{"formula": "FrBiF6", "sg": "R-3", "xc": "r²SCAN", "remark": "without LO-TO splitting", "highest phonon wavenumber at q = 0 (without LO–TO splitting) [cm-1]": 549}
{"formula": "CdBa2SeO6", "sg": "Fm-3m, #225", "xc": "MACE-MPA-0+D3(BJ) (machine-learned potential)", "remark": "without LO-TO splitting", "highest phonon wavenumber at q = 0 (without LO–TO splitting) [cm-1]": 632}
{"formula": "TlIn3Br4", "sg": "Cmmm", "xc": "MACE-MPA-0 (machine-learned potential)", "remark": "without LO-TO splitting", "highest phonon wavenumber at q = 0 (without LO–TO splitting) [cm-1]": 91}
{"formula": "RhMgSb", "sg": "F-43m, #216", "xc": "HSE06", "remark": "without LO-TO splitting", "highest phonon wavenumber at q = 0 (without LO–TO splitting) [cm-1]": 249}
{"formula": "BiTl2OF5", "sg": "I4mm, #107", "case": "same cell size and shape as Cs2BiOF5", "xc": "r²SCAN", "remark": "without LO-TO splitting", "highest phonon wavenumber at q = 0 (without LO–TO splitting) [cm-1]": 671}
{"formula": "Ta4C3Si", "sg": "Pmm2, #25", "xc": "PBEsol", "remark": "without LO-TO splitting", "highest phonon wavenumber at q = 0 (without LO–TO splitting) [cm-1]": 629}
{"formula": "Zr2CO", "sg": "P4/mmm, #123", "xc": "HSE06", "remark": "without LO-TO splitting", "highest phonon wavenumber at q = 0 (without LO–TO splitting) [cm-1]": 543}
{"formula": "PbSn", "sg": "R-3m", "case": "-3% uniaxial strain along [1-100]", "xc": "PET-OMat-S (machine-learned potential)", "remark": "without LO-TO splitting", "highest phonon wavenumber at q = 0 (without LO–TO splitting) [cm-1]": 157}
{"formula": "Ga5ZnZr2", "sg": "Cmmm, #65", "xc": "PBEsol", "remark": "without LO-TO splitting", "highest phonon wavenumber at q = 0 (without LO–TO splitting) [cm-1]": 252}
{"formula": "Ag4CaP2", "sg": "Cmmm, #65", "xc": "vdW-DF-C09", "remark": "without LO-TO splitting", "highest phonon wavenumber at q = 0 (without LO–TO splitting) [cm-1]": 405}
{"formula": "AuCu4Hf", "sg": "F-43m, #216", "xc": "MACE-MPA-0 (machine-learned potential)", "remark": "without LO-TO splitting", "highest phonon wavenumber at q = 0 (without LO–TO splitting) [cm-1]": 301}
{"formula": "PNO", "sg": "Cc", "case": "-1.5% biaxial strain in the (001) plane", "xc": "PBEsol", "remark": "without LO-TO splitting", "highest phonon wavenumber at q = 0 (without LO–TO splitting) [cm-1]": 1273}
{"formula": "CdAlSbSe", "sg": "R3m", "xc": "PET-OMat-S (machine-learned potential)", "remark": "without LO-TO splitting", "highest phonon wavenumber at q = 0 (without LO–TO splitting) [cm-1]": 330}
{"formula": "CuSr2Ba", "sg": "P4mm, #99", "xc": "PBEsol", "remark": "without LO-TO splitting", "highest phonon wavenumber at q = 0 (without LO–TO splitting) [cm-1]": 112}
{"formula": "NbW", "sg": "Fd-3m", "xc": "PET-OMat-S (machine-learned potential)", "remark": "without LO-TO splitting", "highest phonon wavenumber at q = 0 (without LO–TO splitting) [cm-1]": 243}
{"formula": "cubic double perovskite TaAlSr2O6", "case": "P = 4 GPa", "xc": "PBEsol", "remark": "without LO-TO splitting", "highest phonon wavenumber at q = 0 (without LO–TO splitting) [cm-1]": 883}
{"formula": "YSbV2O8", "sg": "P2, #3", "xc": "r²SCAN", "remark": "without LO-TO splitting", "highest phonon wavenumber at q = 0 (without LO–TO splitting) [cm-1]": 939}
{"formula": "AlSc2In2N5", "sg": "Imm2", "xc": "PET-OMat-S (machine-learned potential)", "remark": "without LO-TO splitting", "highest phonon wavenumber at q = 0 (without LO–TO splitting) [cm-1]": 638}
{"formula": "AgYCaSSe2", "sg": "Cmcm, #63", "xc": "PBEsol", "remark": "without LO-TO splitting", "highest phonon wavenumber at q = 0 (without LO–TO splitting) [cm-1]": 255}
{"formula": "CsBrF2", "sg": "P63/mmc, #194", "xc": "PET-MAD-S 1.6 (machine-learned potential)", "remark": "without LO-TO splitting", "highest phonon wavenumber at q = 0 (without LO–TO splitting) [cm-1]": 491}
{"formula": "ordered Cd0.2Zn0.8Se0.2Te0.8", "sg": "R3m, #160", "case": "-1.2% isotropic strain within the (10-10) plane", "xc": "HSE06", "remark": "without LO-TO splitting", "highest phonon wavenumber at q = 0 (without LO–TO splitting) [cm-1]": 224}
{"formula": "SnInCu2Pd2", "sg": "I4mm, #107", "xc": "PET-OMAD-S (machine-learned potential)", "remark": "without LO-TO splitting", "highest phonon wavenumber at q = 0 (without LO–TO splitting) [cm-1]": 211}
{"formula": "C54 Al2Ru", "xc": "PBEsol", "remark": "without LO-TO splitting", "highest phonon wavenumber at q = 0 (without LO–TO splitting) [cm-1]": 470}
{"formula": "V3Au2", "sg": "I4/mmm", "xc": "PET-OMat-S (machine-learned potential)", "remark": "without LO-TO splitting", "highest phonon wavenumber at q = 0 (without LO–TO splitting) [cm-1]": 306}